First-principles data

melt-quenched amorphous FeHfW (atomic ratio Fe:Hf:W = 70:20:10); DFT (r2SCAN) (remark: a learned potential made the glass; some cells are partly ordered); harmonic c_V at 500 K 0.261 J/(g K); harmonic c_V at 600 K 0.263 J/(g K)
amorphous Al54Hf46 oxynitride with 5% N; r²SCAN+rVV10 (remark: a learned potential made the glass); harmonic c_V at 100 K 0.136 J/(g K); harmonic c_V at 150 K 0.215 J/(g K); harmonic c_V at 200 K 0.283 J/(g K); harmonic c_V at 250 K 0.337 J/(g K); harmonic c_V at 300 K 0.378 J/(g K); harmonic c_V at 400 K 0.434 J/(g K)
glassy W–Si–N (77 at.% W, 5 at.% Si and 18 at.% N); DFT (r2SCAN) (remark: a learned potential made the glass; some cells are partly ordered); harmonic c_V at 500 K 0.163 J/(g K); harmonic c_V at 600 K 0.166 J/(g K)
glassy TaLaOx (Ta:La = 73:27); r²SCAN+rVV10 (remark: a learned potential made the glass); harmonic c_V at 100 K 0.137 J/(g K); harmonic c_V at 150 K 0.195 J/(g K); harmonic c_V at 200 K 0.239 J/(g K); harmonic c_V at 250 K 0.272 J/(g K); harmonic c_V at 300 K 0.297 J/(g K); harmonic c_V at 400 K 0.330 J/(g K)
melt-quenched amorphous Fe–W–Hf–P (68 at.% Fe, 12 at.% W, 11 at.% Hf and 9 at.% P); DFT (r2SCAN) (remark: a learned potential made the glass); harmonic c_V at 500 K 0.291 J/(g K); harmonic c_V at 600 K 0.294 J/(g K)
melt-quenched amorphous Fe–P (87 at.% Fe and 13 at.% P); DFT (r2SCAN) (remark: a learned potential made the glass); harmonic c_V at 500 K 0.459 J/(g K); harmonic c_V at 600 K 0.464 J/(g K)
glassy Si-Mg-B-Ca-O-N (cation ratio Si:Mg:B:Ca = 54:27:10:9, N/(N+O) = 0.23); r²SCAN+rVV10 (remark: a learned potential made the glass); harmonic c_V at 500 K 1.00 J/(g K); harmonic c_V at 600 K 1.06 J/(g K)
amorphous La50Hf40Pb10 oxide; r²SCAN+rVV10 (remark: a learned potential made the glass); harmonic c_V at 100 K 0.143 J/(g K); harmonic c_V at 150 K 0.200 J/(g K); harmonic c_V at 200 K 0.241 J/(g K); harmonic c_V at 250 K 0.269 J/(g K); harmonic c_V at 300 K 0.288 J/(g K); harmonic c_V at 400 K 0.312 J/(g K)